First-principles data

Formula; Symmetry; Theory; Remark; Result
Cu6AuSn; P-6m2; LAK; doubtful: it includes the strain energy of another functional's geometry; heat of formation 0.05 eV/atom
Rb₂MgGeS₄; I4̄2m; PBEsol; -; conduction-band effective mass 0.74 m₀